Calculated properties

Cr7Pb (I4/mmm) by AM05 (remark: doubtful) => N(E) within ~0.2 eV of E_F 0.511 states/eV per atom, spin polarization near E_F -48.92 %, maximum site-projected spin moment 1.782 μ_B
Mo₂W₅ intermetallic (R3̄m), with the lattice vectors of Ta₂W₅ by optB88-vdW => N(E) within ~0.2 eV of E_F 0.536 states/eV per atom
FeCoPd₆ intermetallic (P4/mmm) by r²SCAN => N(E) within ~0.2 eV of E_F 0.695 states/eV per atom, spin polarization near E_F -50.99 %, VRH shear modulus G 65.10 GPa, polycrystalline Young's modulus (Hill) 174.5 GPa, C11 231.5 GPa, C12 163.2 GPa
Ta₃Mo₅ intermetallic (Imm2), under 4 GPa pressure by r2SCAN+rVV10 => N(E) within ~0.2 eV of E_F 0.462 states/eV per atom